First-principles data

a-InGaO (In:Ga = 1:5), nearest metal to an H on metal at an O vacancy holding one H (charge -1; with two electrons trapped on metals)
functional: HSE06 ΔSCF on r2SCAN geometries
remark: not checked against measurements; a learned potential made the glass; some sites may ionize in a larger cell; some sites include a lasting rearrangement of the glass; most sites are probably less stable than at charge +1
Ga 2p binding energy shift scatter (1σ, 22 sites where the selected atom is Ga): 0.38 eV